Computed values

At the DFT-HSE06 level, a (100)-oriented β-CrRbCl3 surface (6.0 Å slab) (remark: not the ground state) shows a surface energy of 0.11 J/m2.
According to HSE12s, the (100) facet of hafnium germanate (HfGeO4) (I41/amd) (10.0 Å slab) (remark: doubtful: it includes the strain energy of another functional's geometry) has a surface energy of 0.99 J/m2.
At the PET-OMat-S (machine-learned potential) level, a (101)-oriented Co2BaN2 surface (I4/mcm) (5.0 Å slab) shows a surface energy of 0.80 J/m2.
According to DFT-PBEsol, a (100)-oriented TaZr2Si2 surface (P4/mbm) (13.7 Å slab) has a surface energy of 2.81 J/m2.